First-principles data

1. alpha-Al2O3 [R-3c], Y on the Al site (Y_Al), M_tot = 1 μ_B at q = +1, M_tot = 0 μ_B at q = 0: DD-r2SCAN (remark: such values missed their lab check) emission linewidth at 0 K for electron capture by the +1 charge state 0.80 eV
2. gas-phase dissociation SiH2(PMe3) → SiH(PMe3) + H: r2SCAN-D4//ωB97X-D3(BJ) (remark: not checked against measurements) 0 K bond dissociation energy 3.09 eV
3. reaction cyclo[CH(SiH2)CHCHCHCH]* → (Cp)* + SiH2* on Si-terminated ZrSi2(021) (axes c < a < b): RPBE//rev-vdW-DF2 (remark: not checked against measurements) reaction energy at infinite separation of the adsorbed species -0.28 eV
4. Si(100)-(2×1), with one F on each dimer atom, etch step F2(g) → F (on a further Si) + F (on its neighbour Ge and a further Si), with the surface's Ge-Si parted (the first reaction of F2 near the Si-Ge back bond of (*Ge)2SiF2; once the site has reacted with 1 F2; Ge in place of two of the site's Si neighbours), 1.18 nm² cell: RPBE//r2SCAN+rVV10 (remark: not checked against measurements) adsorption energy of the reactant in the initial state, negative when bound 0.16 eV, energy change from the separated reactants to the product -4.72 eV
5. amorphous SiO2 with 4.1 Si-CH3 groups/nm², Ga atom (in a molecule with no bond to the surface; bonded to 3 C) of intact adsorbed GaEt3, adsorbate coverage of 0.69 per nm²: HSE06 ΔSCF on r2SCAN+rVV10 geometries (remark: its lab check passed, but had no case like this; one small patch, and a learned potential made the glass; its calibration, in a metal, may not carry over) Ga 2p3/2 binding energy (referenced to the vacuum level of the adsorbate-free surface, calibrated to one measured line) 1121.25 eV
6. gaseous Hf(NEtMe)4, name: tetrakis(ethylmethylamido)hafnium (TEMAH): r2SCAN-D4//ωB97X-D3(BJ) (remark: not checked against measurements; more diffuse functions might bind the anion more; the ion is at best metastable) adiabatic EA -0.57 eV, vertical photodetachment energy of the anion 0.34 eV
7. Rh [Fm-3m], jump of one solute V atom into a neighboring Rh vacancy, 2.69 Å jump with fractional vector 0, 0.5, 0.5: RPBE + a wind-force scattering model (remark: the same calculation in r2SCAN missed its lab check; not relaxed in its magnetic state; its sign is often wrong in transition metals) K (= Z*_w·ρ, j ∥ jump direction, negative along the electron flow) 122 micro-ohm cm
8. gas-phase electron-impact dissociative ionization e + InFCl2 → InCl2⁺ + F + 2e: PBE0-D3(BJ)//ωB97X-D3(BJ) (remark: not checked against measurements) E_th (thermochemical, 0 K) 12.44 eV
9. a-InGaZnO4 at a low density of 5.24 g/cm³, O atom (bonded to 1 In and 2 Zn at 1.86 to 2.05 Å), melt-quench model no. 8, without defects: LAK on r2SCAN geometries (remark: such values missed their lab check; a learned potential made the glass) ¹⁷O quadrupolar coupling constant C_Q 4.71 MHz
10. CH3CH(CH3)CH2CH(CH3)CH3 adsorbed on the Ru(0001) surface: r2SCAN+rVV10//rev-vdW-DF2 (remark: the same calculation in rev-vdW-DF2 missed its lab check on binding energies) harmonic ΔG_ads at 200 °C, 10 Pa 0.19 eV, harmonic ΔG_ads at 300 °C, 10 Pa 0.44 eV, harmonic ΔG_ads at 400 °C, 10 Pa 0.68 eV
11. pristine Cu(111), reaction Hf(NMe2)4 → Hf(NMe2)3* + NMe2* (Hf(NMe2)4 = tetrakis(dimethylamido)hafnium) at a full inhibitor layer of methanethiol (bound by MeSH → CH3S* + ½ H2; 6.1 per nm²), 10 Pa gas pressure, 1.48 nm² cell: transition-state theory on rev-vdW-DF2//r2SCAN+rVV10 (remark: not checked against measurements; a product has no bond to the surface, and might desorb; a surface atom is drawn up, over an unknown barrier; an unconfirmed saddle; other bonds change too; the product can fall back, so it assumes a further step that takes 1 s; with estimated vibrations) log10 of the net rate per site in s⁻¹ at 150 °C, ignoring competing reactions -32.3, log10 of the net rate per site in s⁻¹ at 250 °C, ignoring competing reactions -29.7, log10 of the net rate per site in s⁻¹ at 350 °C, ignoring competing reactions -27.9
12. NiSi2 (nickel silicide), B step edge (close-packed, triangular microfacet) on the (111) face, fluorite phase, stoichiometric monolayer step from vicinal (221), unreconstructed 11.0 Å terraces topped by an intact Si-Ni-Si triple layer, PBEsol-preferred edge termination at the middle of the chemical potential range, its most undercoordinated atom Ni with 6 neighbors: r2SCAN+rVV10 on rescaled PBEsol geometries (remark: such dipoles came out smaller than the few measured ones) electric dipole moment of one repeat length of step (positive for work function change ΔΦ < 0) -0.138 D
13. pristine monoclinic HfO2(-111), one impact of a neutral 5 eV F atom, incident along the normal, on a line that passes 0.80 Å from O 1.2 Å below the top and 1.59 Å from Hf 1.2 Å below the top, slab at 0 K: r2SCAN (remark: not checked against measurements; one trajectory, not a mean) lasting energy change (of the relaxed slab holding the F and whatever left it, at rest, over the untouched slab and the free projectile) -3.02 eV
14. amorphous indium gallium zinc oxide with an atomic ratio of In:Ga:Zn = 2:1:1, O atom (bonded to 1 Ga and 2 Zn; to 1 Ga and 3 Zn without the defect; 3.82 Å from the defect) at interstitial H (charge +1; as a hydroxyl; nearest metals Zn at 2.4 Å, Ga at 2.5 Å, In at 2.6 Å, In at 2.7 Å and In at 2.7 Å): r2SCAN (remark: such values missed their lab check; a learned potential made the glass) ¹⁷O quadrupolar coupling constant C_Q 3.81 MHz, quadrupolar asymmetry parameter η_Q 0.23
15. bare Mo(110), reaction [C4H9O3P]H* + HfCl4 → [C4H9O3P]HfCl3* + HCl at a full inhibitor layer of butylphosphonic acid (bound by BuPO3H2 → PC4H10O3* + ½ H2; 5.9 per nm²), less one molecule per cell,, 1.54 nm² cell, gas at 10 Pa: transition-state theory on rev-vdW-DF2//r2SCAN+rVV10 (remark: not checked against measurements; a higher saddle may lie on the way; a lower path may exist; the reference layer relaxed to a lower form; with estimated vibrations) activation energy for reaction out of the adsorbed state from the Arrhenius equation at 250 °C 2.48 eV, log10 of the rate constant from the adsorbed state in s⁻¹ at 250 °C -11.5, decadic logarithm of the reaction probability per incident molecule at 250 °C -25.7
16. amorphous Ga-Zn-O with Ga:Zn = 1:1, O atom (bonded to 1 Ga and 3 Zn; 3.44 Å from the defect) at interstitial H (charge -1; as a hydroxyl; nearest metals Ga at 2.2 Å, Ga at 2.4 Å, Zn at 2.4 Å, Zn at 2.6 Å and Zn at 2.7 Å): HSE06 on r2SCAN geometries (remark: such values missed their lab check; a learned potential made the glass; metals trap two of the electrons, and in HSE06 such forms are almost never as stable as charge +1; includes a lasting rearrangement of the glass; the sign means little, as η is near 1) ¹⁷O quadrupolar coupling constant C_Q 2.32 MHz